DFT results

methylated amorphous SiO₂ with 2.8 Si-CH₃/nm² and 1.4 OH/nm² (model of SiOCH), reaction Mo(PhEt)2 → Mo(PhEt)* + PhEt (Mo(PhEt)2 = bis(ethylbenzene)molybdenum), 1.45 nm² slab cell, gas phase at 10 Pa by transition-state theory on optB88-vdW//r2SCAN+rVV10 (remark: r2SCAN+rVV10 missed its lab check on sticking probabilities; a higher saddle may lie on the way; a lower path may exist; an approximate top, which may be no true saddle; one patch of a glass that a learned potential made; the saddle covers only part of the step; the saddle may be that of another motion; the slab may have a lower form; with estimated vibrations) -> log10 of the net rate per site in s⁻¹ at 150 °C, ignoring competing reactions -22.7, log10 of the net rate per site in s⁻¹ at 250 °C, ignoring competing reactions -18.1, log10 of the net rate per site in s⁻¹ at 350 °C, ignoring competing reactions -15.0, log10 of the net rate per site in s⁻¹ at 450 °C, ignoring competing reactions -12.7
the reaction cyclo[CH(O)CHCHCHCHCH]* → C6H6* + O* on Mo(321) by harmonic transition-state theory on optB88-vdW//rev-vdW-DF2 (remark: the same calculation in rev-vdW-DF2 missed its lab check on barriers) -> log10 kf(200 °C) in s⁻¹ 11.9, log10 kf(300 °C) in s⁻¹ 12.2, log10 kf(400 °C) in s⁻¹ 12.5, log10(k_rev/s⁻¹) at 300 °C, per site at unit coverages -2.4
H-elimination step BHN(C(CH₃)(NCH₃))(CH₃)(ad) → BN(C(CH₃)(NCH₃))(CH₃)(ad) + H(ad) on Cu(111) by RPBE//rev-vdW-DF2 (remark: not checked against measurements) -> reaction energy for separately adsorbed reactants and products -0.08 eV
InGaZnO₄ in P2/m, Gaᵢ, Ga and Zn ordered in rows, charge +3, atom: Ga with 5 O at 1.86 to 2.05 Å and 1 Zn at 2.61 Å, part of the defect by PBEsol ΔSCF on r2SCAN geometries (remark: such values missed their lab check, which had only other elements; metastable, as the same atoms form a lower defect) -> Ga 2p core-level shift relative to the perfect crystal 1.29 eV
acid hydrolysis of the Si–Ge bond in the SiGe cluster model Si(GeH₃)(OH)₂-GeH₃ by aqueous H₃O⁺, adduct-free direct pathway, 1 M etchant, 3 added explicit waters by ωB97M-V/SMD//B3LYP-D4 (remark: this method missed its lab check; the change with temperature is unreliable; probably too high, as the hydronium must stay beside the bond; ωB97M-V's barriers for Ge and SiGe are far above those from measured etch rates) -> maximum Gibbs energy rise from the reactants or any minimum to a later transition state at 80 °C 136.3 kJ mol⁻¹, log10 of the reaction rate per bond in 1/s from the Eyring equation at 80 °C with 1 M etchant -7.3, maximum Gibbs energy rise from the reactants or any minimum to a later transition state at 160 °C 154.4 kJ mol⁻¹, log10 of the reaction rate per bond in 1/s from the Eyring equation at 160 °C with 1 M etchant -5.7
gas-phase reaction Hf(vinyl)Cl3 → HfHCl3 + C2H2 by transition-state theory on r2SCAN-D4//PBE0-D3(BJ) (remark: not checked against measurements; the saddle lies below the separated products) -> log10 of the first-order rate coefficient at the high-pressure limit, in s⁻¹, at 200 °C -7.1, log10 of the first-order rate coefficient at the high-pressure limit, in s⁻¹, at 300 °C -3.5, log10 of the first-order rate coefficient at the high-pressure limit, in s⁻¹, at 400 °C -1.0
HfO2 in Pca21, vacancy of Hf, charge -3, spin 1/2, about C1 symmetry, nucleus: Hf with 7 O at 2.00 to 2.31 Å, 4.15 Å from the atom with the most spin by DD-PBE0 on HSE06 geometries (remark: this charge is never the stable one; the electron may be partly the host's own; the isotropic part lacks core polarization) -> isotropic hyperfine coupling constant of ¹⁷⁷Hf 17.6 MHz, b(¹⁷⁷Hf) in A∥ = a + 2b 3.19 MHz
pristine W(110), reaction Si(nPr)Cl3 → SiC3H7Cl* + Cl* + Cl* (in which further bonds part too; Si(nPr)Cl3 = trichloro(propyl)silane), slab cell with a surface area of 1.13 nm² by optB88-vdW//r2SCAN+rVV10 (remark: not checked against measurements; other bonds change too) -> annealed-surface reaction energy, separated reactants to adsorbed products -3.46 eV
diamond cubic Si in Fd-3m, Ga on Si's site next to Ga on Si's site, in its lowest form at each charge by DD-r2SCAN -> relaxation volume (charge state -1, electron reservoir at the VBM) 6.4 Å^3, defect relaxation volume in charge state -1 at EF = E_CBM 9.2 Å^3, ∂E^f/∂ε_biax, (001) plane, tensile ε > 0, q = -1, EF = VBM -50 meV/%, lowest slope of formation energy vs. tensile strain among defect orientations, uniaxial stress along [110], charge -1, Fermi level at the valence band maximum -49 meV/%, strain coefficient of the formation energy (tension positive) for uniaxial loading along [110] with free lateral relaxation, most positive over orientations, charge -1, Fermi level at EV 2 meV/%
Si(nPr)Cl3 adsorbed on Ru(0001), with a quarter layer of O in hcp hollows (2×2), coverage 0.99 per nm², intact by vdW-DF2 (remark: not checked against measurements; at best metastable, as a reacted form is lower in r2SCAN+rVV10) -> adsorption energy, defined as E(adsorbate/surface) − E(surface) − E(free adsorbate) -0.70 eV
a-Si₃N₄ with 4.3 NH₂/nm² and 4.3 NH/nm², etch step (*N)3Si(NH2) + HF(g) + NH3(g) → (*N)3SiF + NH3(g) + NH3(g) (HF replacing NH2, with NH3 as the proton's relay), Si site with initial Si-N bond lengths of 1.72, 1.75, 1.77 and 1.77 Å, cleavage of the 1.72 Å bond, 1.16 nm² surface cell by r2SCAN+rVV10 (remark: not checked against measurements; a lower adsorbed state, with the proton already passed, may exist; a proton is already shared or passed in the adsorbed state; one patch of a glass that a learned potential made; one site of one small amorphous model; the surface is metastable, as it has a lower form) -> energy of co-adsorption of both molecules prior to reaction (exothermic negative) -1.56 eV
rutile TiO2, (101) film strained 25% of the way to the lattice of RuO2, space group P21/c, the ideal rutile cell's axes by LDA (remark: not checked against measurements) -> length of lattice vector a 4.558 Å, lattice constant b 4.521 Å, unit-cell edge length c 2.922 Å, cell volume per formula unit 30.11 Å^3, maximum lattice angle deviation from 90° 0.3 °